First-principles data

crystal  space group  method  remark  mixing energy relative to Ba2CrNbO6 and Sr2CrNbO6 in the Fm-3m structure [meV/atom]
BaSrCrNbO6  F-43m, cubic  rSCAN  not the ground state; doubtful: the cell and its end members may not have kept one structure  6.422